scheelite ZrGeO₄, free carriers (electrons) | r2SCAN with spin–orbit coupling | Seebeck coefficient at 600 K (doping 1e+18 per cm³): -742 μV/K | Seebeck coefficient at 600 K (doping 1e+19 per cm³): -543 μV/K | Seebeck coefficient at 600 K (doping 1e+20 per cm³): -346 μV/K | Seebeck coefficient at 600 K (doping 1e+21 per cm³): -155 μV/K
rock-salt CaO (space group Fm-3m), electrons | r2SCAN with spin–orbit coupling | Seebeck coefficient at 600 K (doping 1e+18 per cm³): -621 μV/K | Seebeck coefficient at 600 K (doping 1e+19 per cm³): -423 μV/K | Seebeck coefficient at 600 K (doping 1e+20 per cm³): -231 μV/K | Seebeck coefficient at 600 K (doping 1e+21 per cm³): -78 μV/K
monoclinic KVO₂(SeO₄)·3H₂O (space group P2₁, #4), holes | HSE06 with spin–orbit coupling (remark: The holes are so heavy that they may hop rather than move in bands, which the calculation assumes) | Seebeck coefficient at 600 K (doping 1e+18 per cm³): 792 μV/K | Seebeck coefficient at 600 K (doping 1e+19 per cm³): 594 μV/K | Seebeck coefficient at 600 K (doping 1e+20 per cm³): 395 μV/K | Seebeck coefficient at 600 K (doping 1e+21 per cm³): 190 μV/K
rhombohedral CdGaSbS (space group R3m, #160), holes | r2SCAN with spin–orbit coupling (remark: The undoped crystal's own electrons and holes change the coefficient by 10 μV/K or more up to 10¹⁸ per cm³ at 600 K and up to 10¹⁹ at 900 K, and the second set's often at heavier doping and lower temperature too. Those values hang on the gap, and on giving electrons and holes the same relaxation time. r2SCAN usually makes a gap too narrow. HSE06 gives these bands a gap of 0.68 eV) | Seebeck coefficient at 600 K (doping 1e+18 per cm³): 376 μV/K | Seebeck coefficient at 600 K (doping 1e+19 per cm³): 252 μV/K | Seebeck coefficient at 600 K (doping 1e+20 per cm³): 110 μV/K
rock salt CsBr (space group Fm3̄m, #225), holes | r2SCAN with spin–orbit coupling | Seebeck coefficient at 600 K (doping 1e+18 per cm³): 830 μV/K | Seebeck coefficient at 600 K (doping 1e+19 per cm³): 632 μV/K | Seebeck coefficient at 600 K (doping 1e+20 per cm³): 433 μV/K | Seebeck coefficient at 600 K (doping 1e+21 per cm³): 237 μV/K
orthorhombic YScO₃ (space group Pnma, #62), free carriers (electrons) | r2SCAN with spin–orbit coupling | Seebeck coefficient at 600 K (doping 1e+18 per cm³): -817 μV/K | Seebeck coefficient at 600 K (doping 1e+19 per cm³): -618 μV/K | Seebeck coefficient at 600 K (doping 1e+20 per cm³): -421 μV/K | Seebeck coefficient at 600 K (doping 1e+21 per cm³): -233 μV/K
Ge7Si9 (space group Pm), holes | r2SCAN with spin–orbit coupling (remark: The undoped crystal's own electrons and holes change the coefficient by 10 μV/K or more up to 10¹⁸ per cm³ at 600 K and up to 10¹⁹ at 900 K, and the second set's often at heavier doping and lower temperature too. Those values hang on the gap, and on giving electrons and holes the same relaxation time. r2SCAN usually makes a gap too narrow. HSE06 gives these bands a gap of 0.95 eV) | Seebeck coefficient at 600 K (doping 1e+18 per cm³): 529 μV/K | Seebeck coefficient at 600 K (doping 1e+19 per cm³): 349 μV/K | Seebeck coefficient at 600 K (doping 1e+20 per cm³): 175 μV/K | Seebeck coefficient at 600 K (doping 1e+21 per cm³): 56 μV/K
monoclinic Ca₃TeO₆ (space group P2₁/c, #14), free carriers (electrons) | HSE06 with spin–orbit coupling | Seebeck coefficient at 600 K (doping 1e+18 per cm³): -511 μV/K | Seebeck coefficient at 600 K (doping 1e+19 per cm³): -315 μV/K | Seebeck coefficient at 600 K (doping 1e+20 per cm³): -145 μV/K | Seebeck coefficient at 600 K (doping 1e+21 per cm³): -73 μV/K
Ag2PdCl4 (space group Cmce), holes | r2SCAN with spin–orbit coupling (remark: The undoped crystal's own electrons and holes change the coefficient by 10 μV/K or more up to 10¹⁸ per cm³ at 900 K, and the second set's often at heavier doping and lower temperature too. Those values hang on the gap, and on giving electrons and holes the same relaxation time. r2SCAN usually makes a gap too narrow. HSE06 gives these bands a gap of 2.32 eV) | Seebeck coefficient at 600 K (doping 1e+18 per cm³): 706 μV/K | Seebeck coefficient at 600 K (doping 1e+19 per cm³): 508 μV/K | Seebeck coefficient at 600 K (doping 1e+20 per cm³): 316 μV/K | Seebeck coefficient at 600 K (doping 1e+21 per cm³): 144 μV/K
monoclinic La₂Ti₂O₇, free carriers (electrons) | HSE06 with spin–orbit coupling | Seebeck coefficient at 600 K (doping 1e+18 per cm³): -660 μV/K | Seebeck coefficient at 600 K (doping 1e+19 per cm³): -462 μV/K | Seebeck coefficient at 600 K (doping 1e+20 per cm³): -267 μV/K | Seebeck coefficient at 600 K (doping 1e+21 per cm³): -106 μV/K
monoclinic AgO, free carriers (electrons) | r2SCAN with spin–orbit coupling (remark: The undoped crystal's own electrons and holes change the coefficient by 10 μV/K or more up to 10¹⁹ per cm³ at 300 K, up to 10²⁰ at 600 K and up to 10²¹ at 900 K, and the second set's often at heavier doping and lower temperature too. Those values hang on the gap, and on giving electrons and holes the same relaxation time. r2SCAN usually makes a gap too narrow. HSE06 gives these bands a gap of 0.84 eV) | Seebeck coefficient at 600 K (doping 1e+18 per cm³): -95 μV/K | Seebeck coefficient at 600 K (doping 1e+19 per cm³): -110 μV/K | Seebeck coefficient at 600 K (doping 1e+20 per cm³): -199 μV/K | Seebeck coefficient at 600 K (doping 1e+21 per cm³): -120 μV/K
triclinic HgC₁₂N₆H₈Br₂ (space group P1̄, #2), holes | HSE06 with spin–orbit coupling | Seebeck coefficient at 600 K (doping 1e+18 per cm³): 699 μV/K | Seebeck coefficient at 600 K (doping 1e+19 per cm³): 501 μV/K | Seebeck coefficient at 600 K (doping 1e+20 per cm³): 303 μV/K | Seebeck coefficient at 600 K (doping 1e+21 per cm³): 111 μV/K
monoclinic LaAlTe₂ (space group Pm, #6), free carriers (electrons) | HSE06 with spin–orbit coupling | Seebeck coefficient at 600 K (doping 1e+18 per cm³): -525 μV/K | Seebeck coefficient at 600 K (doping 1e+19 per cm³): -346 μV/K | Seebeck coefficient at 600 K (doping 1e+20 per cm³): -175 μV/K | Seebeck coefficient at 600 K (doping 1e+21 per cm³): -83 μV/K
TaSb2 (space group C2/m), electrons | r2SCAN with spin–orbit coupling (remark: The undoped crystal's own electrons and holes change the coefficient by 10 μV/K or more up to 10²⁰ per cm³ at 300 K, up to 10²⁰ at 600 K and up to 10²¹ at 900 K, and the second set's often at heavier doping and lower temperature too. Those values hang on the overlap, and on giving electrons and holes the same relaxation time. HSE06 gives these bands no gap) | Seebeck coefficient at 600 K (doping 1e+18 per cm³): -23 μV/K | Seebeck coefficient at 600 K (doping 1e+19 per cm³): -23 μV/K | Seebeck coefficient at 600 K (doping 1e+20 per cm³): -31 μV/K | Seebeck coefficient at 600 K (doping 1e+21 per cm³): -45 μV/K
monoclinic Cu₂CdGeTe₂S₂ (space group C2, #5), free carriers (electrons) | r2SCAN with spin–orbit coupling (remark: The undoped crystal's own electrons and holes change the coefficient by 10 μV/K or more up to 10¹⁸ per cm³ at 600 K and up to 10¹⁹ at 900 K, and the second set's often at heavier doping and lower temperature too. Those values hang on the gap, and on giving electrons and holes the same relaxation time. r2SCAN usually makes a gap too narrow. HSE06 gives these bands a gap of 0.97 eV) | Seebeck coefficient at 600 K (doping 1e+18 per cm³): -302 μV/K | Seebeck coefficient at 600 K (doping 1e+19 per cm³): -186 μV/K | Seebeck coefficient at 600 K (doping 1e+20 per cm³): -117 μV/K
orthorhombic Hg₃CdSe₄ (space group Pmn2₁, #31), holes | r2SCAN with spin–orbit coupling (remark: The undoped crystal's own electrons and holes change the coefficient by 10 μV/K or more up to 10¹⁹ per cm³ at 300 K, up to 10²⁰ at 600 K and up to 10²⁰ at 900 K, and the second set's often at heavier doping and lower temperature too. Those values, of which some even have their sign reversed, hang on the gap, and on giving electrons and holes the same relaxation time. r2SCAN can close a real gap. HSE06 gives these bands a gap of 0.21 eV) | Seebeck coefficient at 600 K (doping 1e+18 per cm³): -71 μV/K | Seebeck coefficient at 600 K (doping 1e+19 per cm³): -10 μV/K | Seebeck coefficient at 600 K (doping 1e+20 per cm³): 185 μV/K | Seebeck coefficient at 600 K (doping 1e+21 per cm³): 85 μV/K